First-principles data

* La<sub>4</sub>SbSe<sub>2</sub>Sn [P2/m], neutral La vacancy defect (next to 1 Sb, 3 Se and 2 Sn), 32-atom cell: r²SCAN electronic DOS in a window of about ±0.4 eV centered on the Fermi energy 0.345 states/eV per atom
* intermetallic Sr<sub>2</sub>AuAl<sub>7</sub> [P4mm], neutral Al vacancy defect (site 4 of 5), 40-atom cell: r²SCAN electronic DOS in a window of about ±0.4 eV centered on the Fermi energy 0.317 states/eV per atom
* AsCu<sub>3</sub>S<sub>4</sub> [P-43m]: PBEsol (remark: doubtful: the average over energy may be far from the value at the Fermi level itself, and can even change the other way) electronic DOS in a window of about ±0.4 eV centered on the Fermi energy 0.390 states/eV per atom
* AsSc<sub>5</sub>Se<sub>5</sub> [C2/m]: mBEEF electronic DOS in a window of about ±0.4 eV centered on the Fermi energy 0.334 states/eV per atom
* MgCoGe (magnesium cobalt germanide) [P4/nmm], Ir replacing Co, 1 in 8: PBEsol electronic DOS in a window of about ±0.4 eV centered on the Fermi energy 0.574 states/eV per atom
* Y<sub>3</sub>Se<sub>2</sub> (yttrium selenide) [R-3m]: r²SCAN electronic DOS in a window of about ±0.4 eV centered on the Fermi energy 0.742 states/eV per atom
* intermetallic Nb<sub>6</sub>MoSn [Pm-3], Pb replacing Sn, 1 in 4: HSE06 electronic DOS in a window of about ±0.4 eV centered on the Fermi energy 0.552 states/eV per atom
* intermetallic Sc<sub>3</sub>Ir<sub>6</sub>Al<sub>2</sub>Ga<sub>19</sub> [P1], middle pair: PBEsol electronic DOS in a window of about ±0.4 eV centered on the Fermi energy 0.420 states/eV per atom
* CaY2AlO [P4/mmm]: HSE06 electronic DOS in a window of about ±0.4 eV centered on the Fermi energy 0.365 states/eV per atom, Voigt–Reuss–Hill shear modulus 57.88 GPa, Hill Young's modulus E<sub>H</sub> 139.0 GPa, C<sub>11</sub> 156.4 GPa, C<sub>12</sub> 49.07 GPa, C<sub>13</sub> 38.18 GPa
* Ta<sub>2</sub>VSi<sub>2</sub> (tantalum vanadium silicide) [P4/mbm]: revTPSS electronic DOS in a window of about ±0.4 eV centered on the Fermi energy 0.624 states/eV per atom
* Hf3Zr3In [P63/m], Pb substituting for In, 1 in 4: r2SCAN+rVV10 electronic DOS in a window of about ±0.4 eV centered on the Fermi energy 0.935 states/eV per atom
* C11b PdTi<sub>2</sub>: GAM electronic DOS in a window of about ±0.4 eV centered on the Fermi energy 0.816 states/eV per atom
* IrNi<sub>2</sub>InB (iridium nickel indium boride) [P2/m], P replacing B, 1 in 6: HSE06 electronic DOS in a window of about ±0.4 eV centered on the Fermi energy 0.287 states/eV per atom
* TbNi4Au [F-43m], neutral Ni-on-Au antisite, 24-atom cell: HISS electronic DOS in a window of about ±0.4 eV centered on the Fermi energy 0.277 states/eV per atom, electron spin polarization in an energy window around E<sub>F</sub> -3.29 %, total spin magnetic moment of the cell 34.07 μB, maximum local spin moment 5.934 μB
* intermetallic Ti<sub>2</sub>ZnGa [P4/mmm], neutral Zn vacancy defect, 32-atom cell: r2SCAN+D3(BJ)-ATM electronic DOS in a window of about ±0.4 eV centered on the Fermi energy 0.828 states/eV per atom
* LaCoC (lanthanum cobalt carbide) [P4<sub>2</sub>/mmc], neutral La vacancy defect, 24-atom cell: LDA (remark: doubtful) electronic DOS in a window of about ±0.4 eV centered on the Fermi energy 0.779 states/eV per atom
* W2MoGe2Si4 [I4mm], neutral W-on-Ge antisite (next to 4 Mo, 5 Si and 1 W), 36-atom cell: r²SCAN electronic DOS in a window of about ±0.4 eV centered on the Fermi energy 0.242 states/eV per atom
* Hf<sub>6</sub>O (hafnium oxide) [C2/m]: PBEsol electronic DOS in a window of about ±0.4 eV centered on the Fermi energy 0.651 states/eV per atom
* CN<sub>5</sub>NbTi<sub>5</sub> [P3m1], neutral Ti vacancy defect (site 5 of 5), 48-atom cell: PBEsol electronic DOS in a window of about ±0.4 eV centered on the Fermi energy 0.346 states/eV per atom
* B11 AuTi, Pd replacing Au, 1 in 16: r2SCAN+SOC electronic DOS in a window of about ±0.4 eV centered on the Fermi energy 0.557 states/eV per atom
* B<sub>3</sub>C<sub>4</sub>Lu<sub>4</sub> [P2/m], Se replacing C (site 2 of 2), 1 in 16: HSE06 (remark: doubtful: the cells may differ in a second way, such as a distortion that only some of them made, so their differences needn't come from the stated change) electronic DOS in a window of about ±0.4 eV centered on the Fermi energy 0.140 states/eV per atom
* Ti<sub>9</sub>VSi<sub>6</sub> (titanium vanadium silicide) [P312], neutral Ti vacancy defect (site 3 of 4), 32-atom cell: HSE12s electronic DOS in a window of about ±0.4 eV centered on the Fermi energy 0.452 states/eV per atom
* BaZn<sub>3</sub>P<sub>3</sub> (barium zinc phosphide) [Pm-3n]: HSE06 electronic DOS in a window of about ±0.4 eV centered on the Fermi energy 0.148 states/eV per atom
* BaTi<sub>4</sub>O<sub>6</sub> (barium titanium oxide) [P4/mmm], neutral O vacancy defect (4-fold site), 33-atom cell: r2SCAN+D3(BJ)-ATM electronic DOS in a window of about ±0.4 eV centered on the Fermi energy 0.510 states/eV per atom
* intermetallic Mg<sub>6</sub>PtGa<sub>2</sub> [P-62m], Cu replacing Pt, 16.7% Cu: PBEsol electronic DOS in a window of about ±0.4 eV centered on the Fermi energy 0.352 states/eV per atom
* Ru4Rh3 [P63/m], neutral Ru vacancy (next to 5 Rh and 7 Ru), 28-atom cell: r2SCAN+SOC electronic DOS in a window of about ±0.4 eV centered on the Fermi energy 1.024 states/eV per atom
* YPtAs (yttrium platinum arsenide) [P6<sub>3</sub>/mmc], neutral As self-interstitial, 36-atom cell: r²SCAN electronic DOS in a window of about ±0.4 eV centered on the Fermi energy 0.241 states/eV per atom
* LaB<sub>8</sub> (lanthanum boride) [P6/mmm]: HSE12 electronic DOS in a window of about ±0.4 eV centered on the Fermi energy 0.257 states/eV per atom
* LaNi8P2 [C2/m], neutral Ni vacancy (next to 9 Ni and 1 P), 33-atom cell: r2SCAN+rVV10 electronic DOS in a window of about ±0.4 eV centered on the Fermi energy 0.712 states/eV per atom
* TaNbW<sub>2</sub>S<sub>8</sub> (tantalum niobium tungsten sulfide) [P-6m2], Sb replacing S (site 2 of 4), 1 in 24: v2-sregTM electronic DOS in a window of about ±0.4 eV centered on the Fermi energy 0.508 states/eV per atom
* Sr2Pd4Sn3As [P-4m2], neutral Sn-on-Pd antisite (site 2 of 3), 30-atom cell: r2SCAN+SOC electronic DOS in a window of about ±0.4 eV centered on the Fermi energy 0.435 states/eV per atom
* Hf<sub>3</sub>S<sub>5</sub>Te [P3m1], Se replacing Te, 1 in 4: HSE06+D3(BJ) (remark: doubtful) electronic DOS in a window of about ±0.4 eV centered on the Fermi energy 0.115 states/eV per atom